PBE gives ZrO2 (Pca21) (+0.75% uniaxial strain along [001]) a longest distance from Zr to its first shell of neighbours of 2.305 Å and a mean transverse strain of -0.171 %. PBE gives ZrTiSi2 (Pmn21) (-2.4% biaxial strain in the (001) plane) a longest distance from Zr to its first shell of neighbours of 2.923 Å and a strain normal to the (001) plane of 1.284 %. PBE predicts that ZrW2Mo (No. 10) (P = 10 GPa) has a longest distance from Zr to its first shell of neighbours of 2.796 Å and a change in volume of -4.130 %. PBE+D3(BJ) gives ZrI4 (zirconium(IV) iodide) (No. 15) (biaxially strained by -0.75% in the (001) plane) a longest distance from Zr to its first shell of neighbours of 3.025 Å and a strain normal to the (001) plane of 0.300 %. PBEsol gives ZrTi3O8 (No. 6) (uniaxial strain ε = +2% along [100]) a longest distance from Zr to its first shell of neighbours of 2.134 Å and a mean transverse strain of -0.592 %. PBEsol gives ZrTi6N7 (No. 12) (biaxially strained by +1.5% in the (001) plane) a longest distance from Zr to its first shell of neighbours of 2.221 Å and a strain normal to the (001) plane of -0.812 %. PBE gives Hf3Zr3N4 (No. 12) (uniaxial strain ε = -1.5% along [001]) a longest distance from Zr to its first shell of neighbours of 2.291 Å and a mean transverse strain of 0.370 %. PBE+D3(BJ) gives ZrCl4 (zirconium(IV) chloride) (No. 13) (biaxially strained by +1.2% in the (010) plane) a longest distance from Zr to its first shell of neighbours of 2.676 Å and a strain normal to the (010) plane of -0.837 %. PBEsol predicts that ZrTi9Ge6 (Amm2) (+0.8% biaxial strain in the (010) plane) has a longest distance from Zr to its first shell of neighbours of 3.222 Å and a strain normal to the (010) plane of -0.507 %. LDA predicts that BaSrZr2O6 (No. 38) (biaxially strained by -1% in the (001) plane) has a longest distance from Zr to its first shell of neighbours of 2.098 Å and a strain normal to the (001) plane of 0.835 %. PBEsol gives MgHfZr2 (No. 25) (P = 4 GPa) a longest distance from Zr to its first shell of neighbours of 3.164 Å and a change in volume of -4.363 %. PBE gives Hf2ZrTiN4 (No. 8) (biaxially strained by +1.6% in the (001) plane) a longest distance from Zr to its first shell of neighbours of 2.322 Å and a strain normal to the (001) plane of -1.012 %. PBE predicts that ZnZr2NiIn (No. 65) (P = 10 GPa) has a longest distance from Zr to its first shell of neighbours of 2.756 Å and a change in volume of -7.312 %. r2SCAN predicts that HfZr2GeO8 (No. 38) (P = 1.5 GPa) has a longest distance from Zr to its first shell of neighbours of 2.056 Å and a change in volume of -0.872 %. PBEsol predicts that HfZr2TaMo2 (Imm2) (+3% biaxial strain in the (001) plane) has a longest distance from Zr to its first shell of neighbours of 3.193 Å and a strain normal to the (001) plane of -3.427 %. r2SCAN gives HfZrTiN3 (No. 44) (uniaxial strain ε = -0.8% along [100]) a longest distance from Zr to its first shell of neighbours of 2.297 Å and a mean transverse strain of 0.199 %. LDA predicts that ZrTiO4 (Cmmm) (-1.5% uniaxial strain along [001]) has a longest distance from Zr to its first shell of neighbours of 2.093 Å and a mean transverse strain of 0.508 %. PBE gives KBiZr2O6 (Pmm2) (+1.2% uniaxial strain along [010]) a longest distance from Zr to its first shell of neighbours of 2.249 Å and a mean transverse strain of -0.379 %. PBE predicts that HfZrSi2O8 (No. 21) (uniaxial strain ε = +0.5% along [100]) has a longest distance from Zr to its first shell of neighbours of 2.185 Å and a mean transverse strain of -0.165 %. r2SCAN predicts that ZrNiSi2 (No. 26) has a longest distance from Zr to its first shell of neighbours of 3.089 Å. PBE predicts that HfZrO4 (hafnium zirconate) (No. 7) (biaxially strained by -1.5% in the (001) plane) has a longest distance from Zr to its first shell of neighbours of 2.295 Å and a strain normal to the (001) plane of 1.445 %. PBE predicts that Hf3ZrO8 (No. 25) (biaxially strained by +2.4% in the (100) plane) has a longest distance from Zr to its first shell of neighbours of 2.095 Å and a strain normal to the (100) plane of -1.862 %. PBE gives HfZrSe4 (No. 7) (biaxially strained by +2% in the (010) plane) a longest distance from Zr to its first shell of neighbours of 2.889 Å and a strain normal to the (010) plane of -1.270 %. PBEsol gives Ce3ZrO8 (No. 12) (P = 10 GPa) a longest distance from Zr to its first shell of neighbours of 2.227 Å and a change in volume of -4.325 %.